First-principles data

| Formula | Method | Stable charge state at midgap Fermi level [e] | Only stable defect charge [e] |
|---|---|---|---|
| NH on Se's site in free-standing monolayer 2H-WSe2 | dielectric-dependent range-separated hybrid r2SCAN | 0.00 | 0.00 |